First-principles data

| formula | case | method | remark | result |
|---|---|---|---|---|
| the reaction MoHCp(CO)3(g) + 5 O2(g) → Mo(s) + 5 CO2(g) + 3 CO(g) + 3 H2(g) | - | RPBE//rev-vdW-DF2 | this method missed its lab check, putting depositions too far uphill | ΔE_elec of reaction -17.54 eV; Gibbs reaction energy at 200 °C, all gases at 1 bar each -21.00 eV; Gibbs reaction energy at 300 °C, all gases at 1 bar each -21.62 eV; Gibbs reaction energy at 400 °C, all gases at 1 bar each -22.25 eV |
| a-InGaZnO (In:Ga:Zn = 1:3:6) | Ga atom (bonded to 4 O at 1.80 to 1.87 Å) (the 3rd highest in coupling of 4 such), sample 3, generated by quenching, no defect introduced | HSE06 on r²SCAN geometries | such values missed their lab check; a learned potential made the glass; the sign means little, as η is near 1 | quadrupole interaction constant C_Q of the ⁷¹Ga nucleus 13.2 MHz |